At the DFT (r2SCAN) level, intermetallic Y10CdAg [I4/mmm] shows a N(E) within ~0.4 eV of EF of 1.435 states/eV per atom.
At the v2-sregTM level, calcium palladium gallium germanide (Ca3PdGa3Ge2) [P-62m] shows a N(E) within ~0.2 eV of EF of 0.317 states/eV per atom.
At the evGW@r2SCAN level, Ge3SbO4F3 [P1] shows a calculated VBM–CBM gap of 4.96 eV.
According to DFT (r2SCAN), intermetallic Eu2Zn7Al [P-4m2] (+1% uniaxial strain along [110]) (remark: doubtful) has a N(E) within ~0.2 eV of EF of 0.945 states/eV per atom.
At the PET-OMAD-S (machine-learned potential) level, intermetallic Zr5Ru4In [P4/mmm] shows a volume of 17.9 Å³/atom.
At the B1WC level, Zn4HgSeTe4 [Cm] (at 4.5 GPa) shows a calculated VBM–CBM gap of 1.52 eV.
At the SevenNet-0 (machine-learned potential) level, intermetallic Ir3AgCu4 [Cm] (remark: without LO-TO splitting) shows a maximum zone-center phonon frequency (no LO-TO splitting) of 247 cm⁻¹.
At the DFT (PBEsol) level, intermetallic MnFe2CoNi [Fmm2] (+2% uniaxial strain along [010], other dimensions held) shows a total magnetic moment per atom of 1.51 Bohr magnetons per atom.
According to HSE06+D3(BJ), SnV3S5Te3 [P3m1] has a calculated VBM–CBM gap of 0.00 eV.
At the hybrid DFT (HSE06) level, barium fluoride (BaF2) [P4/nmm] (-1% uniaxial strain along [110]) shows a calculated direct gap Eg,dir of 8.475 eV, a strain energy of 0.200 meV/atom and a uniaxial stress σ (positive in tension) of -0.356 GPa. Experiment gives unstrained BaF2 (fluorite, Fm-3m) a smallest direct gap of 11.0 eV (single crystal, Γ15-Γ1 interband transition, above exciton peak, reflection spectra).
According to r2SCAN+rVV10, CrTeBr [C2/m] has a formation energy of -0.84 eV atom⁻¹.
According to rSCAN, titanium phosphide (TiP) [Fm-3m] has a volume of 15.4 Å³/atom.